Simulation summary

| formula | symmetry | case | theory | remark | result |
|---|---|---|---|---|---|
| a-InGaO (In:Ga = 3:1) | - | O atom (neighbours Ga at 1.80 Å (which has 4 O), In at 2.16 Å (6 O), In at 2.18 Å (5 O); 2.98 Å from the defect) at an O vacancy (charge +2; the missing O was bonded to 2 In and 1 Ga; nearest metals In at 2.5 Å, In at 2.6 Å, Ga at 2.9 Å, Ga at 3.1 Å and In at 3.5 Å) | HSE06 on r2SCAN geometries | such values missed their lab check; a learned potential made the glass | quadrupole coupling C_Q of ¹⁷O 5.06 MHz; field-gradient asymmetry η 0.67 |
| SiO2-covered Si(110) | - | Si atom (bonded to 1 H at 1.59 Å and 3 Si at 2.34 to 2.35 Å; bonded to the added H; 6.2 Å into the Si from the interface) at interstitial H (charge +1; 7.6 Å into the Si from the interface) in a stack | HSE06 ΔSCF | atoms' shifts narrowly missed their lab check; one small model of the interface; the frozen core made Si's shifts 12% too large in test molecules | core-level Si 2p binding-energy shift (relative to the mean line inside the Si without the defect) 1.16 eV |
| perovskite SrTiO3 with 1 Zr for Ti in 4 formula units | - | (001) film clamped to the lattice of LaNiO3, space group P4, pseudocubic axes a ≤ b, single domain at 0 K and fixed strain | r2SCAN+rVV10 with PBEsol's Born charges and ε∞ | this method missed its lab check; for one orientation of the dopants; the cell is polar, so this may be a frozen ferroelectric's response; r2SCAN+rVV10 missed a lab check of how strain shifts anatase's soft mode; omits the quantum motion that keeps real SrTiO3 non-polar | polarization induced by 1 MV/cm (normal to the film, in the softer sense) 3.79 μC/cm²; energy density stored at 1 MV/cm (normal to the film, in the softer sense) 1.91 J/cm³ |
| zinc-blende SiGe | F-43m | Cu on Si's site, an ordered alloy, charge 0, spin 1/2, about Cs symmetry, nucleus: Si with 4 Ge at 2.40 to 2.41 Å, 2.4 Å from the atom with the most spin | HSE06 hybrid DFT | not the lowest state that a search found; not HSE06's ground state; probably depends on the cell's size; a mean over unlike nuclei or directions; sensitive to the k-mesh; the isotropic part lacks core polarization | isotropic ²⁹Si hyperfine coupling a -9.28 MHz; axial ²⁹Si hyperfine coupling b (A∥ = a + 2b) -4.38 MHz |
| a-SiO2 (4.1 OH/nm²) | - | Cl atom (in Cl2Si; bonded to Si; one of 2 alike) of reacted SiCl2 (inserted into a surface Si-O bond), surface coverage 0.69 nm⁻² | HSE06 ΔSCF on r2SCAN+rVV10 geometries | not checked against measurements; one small patch, and a learned potential made the glass; the surface is metastable, as it has a lower form; other products may be lower | core-level Cl 2p3/2 binding-energy shift (relative to Cl bonded to Si in gaseous SiCl2) -0.58 eV |
| surface reaction NbI5* + SiH3* ⟶ NbI4* + SiH3I* on the Si-terminated NbSi2(10-12) slab | - | - | harmonic transition-state theory on r2SCAN+rVV10//rev-vdW-DF2 | the same calculation in rev-vdW-DF2 missed its lab check on barriers; only an estimate, as no saddle converged | log10 of the forward rate constant in s⁻¹ (200 °C, per site at unit coverages) 3.9; log10 of the forward rate constant in s⁻¹ (300 °C, per site at unit coverages) 5.4; log10 of the forward rate constant in s⁻¹ (400 °C, per site at unit coverages) 6.5 |
| fluorinated m-HfO2(-111) at a coverage of 18.3 F atoms nm⁻² | - | surface Hf atom (bonded to 4 F and 4 O; 2.2 Å below the adsorbate-free surface's top heavy atom; one of 2 alike) beside reacted HfI4 (split into HfI3 (on F) and I (on Hf)), surface coverage 0.76 nm⁻² | PBEsol ΔSCF on r2SCAN+rVV10 geometries | its lab check passed, but had no case like this; the surface is metastable, as it has a lower form; other products may be lower; less sure, as electrons probably drifted into a level that the hole pulls down; less sure for a transition metal in a compound | core-level Hf 4f7/2 binding-energy shift (relative to the substrate's own line) 1.07 eV |
| vacuum-separated Hf0.5Zr0.5O2 (-111) slab containing 5 cation layers and constructed from the monoclinic structure (space group P21/c) | - | bare, with alternating planes of hafnium and zirconium | r2SCAN+rVV10 | not checked against measurements | mean bond length of O bound to 2 cations (at the surface) 1.98 Å; mean Bader charge of O bound to 2 cations (at the surface) -1.21 e; mean bond length of O bound to 3 cations (at the surface) 2.14 Å; mean Bader charge of O bound to 3 cations (at the surface) -1.33 e; mean bond length of O bound to 4 cations (at the surface) 2.19 Å; mean Bader charge of O bound to 4 cations (at the surface) -1.36 e |